First-principles data

compound; symmetry; method; lowest optical phonon at the zone centre (negative if imaginary) [cm⁻¹]
Na2Mg2CS; P4mm; PBEsol; 58.38